DFT results

At the r2SCAN+rVV10 level, an antipolar Pbca HfO₂ (201) slab in vacuum (8 cation layers) (indexed on a 10.0 × 5.2 × 5.0 Å cell, with 3 H2O taken up on each face per 74 Å² cell) (remark: the same calculation in HSE06 missed its lab check; sensitive to the arrangement of H; the k-mesh can miss a band edge) shows an ionisation energy from the bulk band edge (face with the higher vacuum level) of 7.38 eV and an ionisation energy I from bulk Ev at the face with lower E_vac of 7.02 eV.
At the one-shot HSE06 on r2SCAN+rVV10 orbitals and geometries level, an unsupported 6-cation-layer Hf₀.₅Zr₀.₅O₂ (001) slab cleaved from the monoclinic P21/c phase (Hf and Zr in alternate planes, 2×1 cell, bare, doped with 1 Ca for Hf and 1 O vacancy per 53 Å² cell, dopants in the middle layers) (remark: not checked against measurements; the k-mesh can miss a band edge) shows an ionisation energy at the face with the higher vacuum level before doping of 8.89 eV, an ionization energy of the face with the lower pre-doping vacuum level of 8.05 eV, an electron affinity at the face with the higher pre-doping vacuum level of 3.61 eV, an EA of the face with the lower vacuum level before doping of 2.77 eV and a computed band gap (counting any surface states) of 5.27 eV.
At the r2SCAN+rVV10 level, a (001)-oriented freestanding β-Ga₂O₃ (C2/m) film 6 cation layers thick (indexed on a 12.2 × 3.0 × 5.8 Å cell, 2×1 cell, with 1 × (O replaced by 2 Cl) on each face per 37 Å² cell) (remark: not checked against measurements; the k-mesh can miss a band edge) shows an energy from the valence band maximum to the vacuum level (average of both surfaces) of 8.34 eV, an EA (average of both surfaces) of 5.33 eV and a computed band gap (counting any surface states) of 2.99 eV.
According to one-shot HSE06 on r2SCAN+rVV10 orbitals and geometries, an unsupported 8-cation-layer ZrO₂ (1̄01) slab cleaved from the monoclinic P21/c phase (with 4 H2O taken up on each face per 35 Å² cell) (remark: this method missed its lab check; some molecules are loosely bound and turn easily; sensitive to the arrangement of H; the k-mesh can miss a band edge) has an ionization energy from the bulk VBM averaged over both surfaces of 7.74 eV.
At the one-shot HSE06 on r2SCAN+rVV10 orbitals and geometries level, a freestanding rutile-type SnO₂ (P42/mnm) nanosheet with (101) faces and a thickness of 2 cation layers (bare) (remark: this method missed its lab check; the k-mesh can miss a band edge) shows an ionization energy from the bulk VBM averaged over both surfaces of 8.78 eV.
According to HSE06 on r2SCAN+rVV10 geometries, a free-standing Hf₀.₅Zr₀.₅O₂ slab (parent phase: tetragonal P42/nmc, orientation: (101), cation layers: 3) (indexed on a 3.6 × 3.6 × 5.2 Å cell, Hf and Zr in alternate planes, with 4 × (O replaced by 2 F) on each face per 45 Å² cell) (remark: this method missed its lab check; it may have no barrier to the lower form; only metastable; the k-mesh can miss a band edge) has an ionisation energy from the bulk band edge (face with the higher vacuum level) of 11.37 eV and an ionisation energy I from bulk Ev at the face with lower E_vac of 11.30 eV.
According to r2SCAN+rVV10, a free-standing Hf₀.₅Zr₀.₅O₂ slab (parent phase: tetragonal P42/nmc, orientation: (101), cation layers: 6) (indexed on a 3.6 × 3.6 × 5.2 Å cell, Hf and Zr in alternate planes, with 2 H2O taken up on each face, doped with 2 Gd for Hf and 1 O vacancy per 45 Å² cell, dopants in the outermost cation layer at the face with the higher vacuum level before doping) (remark: not checked against measurements; sensitive to the arrangement of H; the k-mesh can miss a band edge; 4f levels left out) has an ionisation energy at the face with the higher vacuum level before doping of 5.55 eV, an ionization energy of the face with the lower pre-doping vacuum level of 6.90 eV, an electron affinity at the face with the higher pre-doping vacuum level of 0.94 eV, an EA of the face with the lower vacuum level before doping of 2.29 eV and a computed band gap (counting any surface states) of 4.61 eV.
At the r2SCAN+rVV10 level, an unsupported 6-cation-layer HfO₂ (111) slab cleaved from the monoclinic P21/c phase (bare, doped with 1 Al for Hf and 1 interstitial H per 49 Å² cell, dopants in the second cation layer) (remark: not checked against measurements; the k-mesh can miss a band edge) shows a depth of the valence band maximum below the vacuum level of the face near the dopants of 7.16 eV, an ionization energy at the surface far from the dopants of 7.18 eV, an electron affinity (EA) at the face closest to the dopants of 2.56 eV, an electron affinity (E_vac − EC), far face of 2.57 eV and a computed band gap (counting any surface states) of 4.60 eV.